{"formula": "O7Pu2Ra2", "sg": "Imma", "xc": "r²SCAN+U", "average Bader volume per Ra atom [Å3]": 27.7, "average Bader volume per Pu atom [Å3]": 15.1, "average Bader volume per O atom [Å3]": 15.5}
{"formula": "Ag2Sn3Sr2", "sg": "Cmcm", "xc": "r2SCAN", "average Bader volume per Sr atom [Å3]": 20.6, "average Bader volume per Ag atom [Å3]": 24.4, "average Bader volume per Sn atom [Å3]": 34.5}
{"formula": "Pd6SSnTe", "sg": "I4mm", "xc": "r2SCAN", "average Bader volume per Pd atom [Å3]": 16.6, "average Bader volume per Sn atom [Å3]": 15.5, "average Bader volume per Te atom [Å3]": 24.2, "average Bader volume per S atom [Å3]": 19.3}
{"formula": "La5In3S", "sg": "P-1", "xc": "r2SCAN", "average Bader volume per La atom [Å3]": 26.9, "average Bader volume per In atom [Å3]": 40.5, "average Bader volume per S atom [Å3]": 25.3}